First-principles data

Compound; Space group; Case; Method; Remark; Result
film of Fm-3m Pt(111) on P6_3/m Sr3GaN3(0001); -; -; r2SCAN+rVV10 with HSE06 band edges; this method failed a lab check: a barrier's change between two metals on one substrate; "Ec − EF at the interface -0.0323 eV; EF − Ev at the interface 1.45 eV"
MoTi; Cmmm; (111) slab; r2SCAN meta-GGA; -; surface formation energy 2.36 J/m²